SiC (space group P63mc, hexagonal), one Tl atom replacing Si at a (6,2) stacking fault (double Shockley type) on the (0001) plane, 4H polytype, Zhdanov notation read towards the Si face, charge state -1 / PBEsol on rescaled r2SCAN geometries (VASP) (remark: not checked against measurements; uncertain by about 0.01 eV from the potential step across the fault) / segregation energy (on the site nearest the fault plane, negative if bound, from the bulk's hexagonal site, from the side of the polar fault on which the guest's energy is lower) 0.199 eV / segregation energy (on the lowest site near the fault, negative if bound, from the bulk's hexagonal site, from the side of the polar fault on which the guest's energy is lower) 0.068 eV